DFT results

crystal  space group  case  functional  mean surface energy [J/m²]  mean tensile surface stress averaged over directions [N/m]
Ca4ZnGa3  Pmm2  (001) surface, ending in Ca over Ga and, on the other side, ending in Ca over Ga, Ga, Ca, Ca and Zn  DFT (r2SCAN)  0.53  0.9